First-principles data

compound & symmetry & theory & remark & result \\
\hline
SrSbO2Te & Cmcm, orthorhombic & r2SCAN shifted to the HSE06 gap & - & refractive index at long wavelengths 5.15; electronic permittivity 26.5; birefringence at long wavelengths 3.864; birefringence at 589 nm 1.857 \\
BaSb2Xe5F22 & Fmmm, orthorhombic & r2SCAN shifted to the HSE06 gap & - & refractive index at long wavelengths 1.56; electronic permittivity 2.43; refractive index at 589 nm 1.58; birefringence at long wavelengths 0.200; birefringence at 589 nm 0.217; Abbe number 42 \\
TlMnICl2 & P2_1/m, monoclinic & r2SCAN+U+rVV10 shifted to the HSE06 gap & - & refractive index at long wavelengths 2.02; electronic permittivity 4.09; refractive index at 589 nm 2.10; birefringence at long wavelengths 0.041; birefringence at 589 nm 0.062; Abbe number 18 \\
Rb3DyCl6 & P2_1/c, monoclinic & r2SCAN+rVV10 shifted to the HSE06 gap & - & refractive index at long wavelengths 1.61; electronic permittivity 2.60; refractive index at 589 nm 1.63; birefringence at long wavelengths 0.006; birefringence at 589 nm 0.006; Abbe number 45 \\
Ca3O2(SO4) & Cmc21 & r2SCAN shifted to the HSE06 gap & - & refractive index at long wavelengths 1.68; electronic permittivity 2.81; refractive index at 589 nm 1.70; birefringence at long wavelengths 0.040; birefringence at 589 nm 0.043; Abbe number 49 \\
pyrochlore holmium titanate & - & r2SCAN shifted to the HSE06 gap & 4f levels left out & refractive index at long wavelengths 2.19; electronic permittivity 4.77; refractive index at 589 nm 2.25; Abbe number 25; onset of direct absorption at 1 per μm 4.50 eV; computed onset above band gap 0.02 eV \\
Ge2BrF4 & C2, monoclinic & r2SCAN+rVV10 shifted to the HSE06 gap & - & refractive index at long wavelengths 1.78; electronic permittivity 3.16; refractive index at 589 nm 1.82; birefringence at long wavelengths 0.046; birefringence at 589 nm 0.054; Abbe number 26 \\
Fe(SeO4)F & C2/c, monoclinic & r2SCAN+U shifted to the HSE06 gap & - & refractive index at long wavelengths 1.84; electronic permittivity 3.39; refractive index at 589 nm 1.89; birefringence at long wavelengths 0.058; birefringence at 589 nm 0.075; Abbe number 22 \\
SrBiO(BO3) & C2/m & r2SCAN shifted to the HSE06 gap & - & refractive index at long wavelengths 2.00; electronic permittivity 3.99; refractive index at 589 nm 2.05; birefringence at long wavelengths 0.089; birefringence at 589 nm 0.100; Abbe number 26 \\
AgZn2F5 & Cmcm, orthorhombic & r2SCAN shifted to the HSE06 gap & - & refractive index at long wavelengths 1.57; electronic permittivity 2.46; refractive index at 589 nm 1.58; birefringence at long wavelengths 0.006; birefringence at 589 nm 0.006; Abbe number 57 \\
LaAgSn2Te4 & P2/m & r2SCAN+rVV10 shifted to the HSE06 gap & - & refractive index at long wavelengths 3.99; electronic permittivity 16.0; refractive index at 589 nm 5.24; birefringence at long wavelengths 0.136; birefringence at 589 nm 0.554; onset of direct absorption at 1 per μm 1.29 eV \\
KCaCuH4 & P2_1/m, monoclinic & r2SCAN shifted to the HSE06 gap & - & refractive index at long wavelengths 1.89; electronic permittivity 3.59; refractive index at 589 nm 1.97; birefringence at long wavelengths 0.066; birefringence at 589 nm 0.084; Abbe number 15 \\
Zn2VIO7 & Pc, monoclinic & r2SCAN shifted to the HSE06 gap & - & refractive index at long wavelengths 2.07; electronic permittivity 4.27; refractive index at 589 nm 2.13; birefringence at long wavelengths 0.128; birefringence at 589 nm 0.145; Abbe number 23 \\
CuTaSe3 & Pnma, orthorhombic & r2SCAN shifted to the HSE06 gap & - & refractive index at long wavelengths 3.64; electronic permittivity 13.2; refractive index at 589 nm 3.20; birefringence at long wavelengths 0.825; birefringence at 589 nm 1.108; onset of direct absorption at 1 per μm 0.85 eV \\
lithium antimonate & Pnna, orthorhombic & r2SCAN shifted to the HSE06 gap & - & refractive index at long wavelengths 1.84; electronic permittivity 3.39; refractive index at 589 nm 1.87; birefringence at long wavelengths 0.078; birefringence at 589 nm 0.081; Abbe number 43 \\
AcPuO5H & C2/c, monoclinic & r2SCAN shifted to the HSE06 gap & - & refractive index at long wavelengths 2.08; electronic permittivity 4.31; refractive index at 589 nm 2.16; birefringence at long wavelengths 0.152; birefringence at 589 nm 0.179; onset of direct absorption at 1 per μm 2.76 eV \\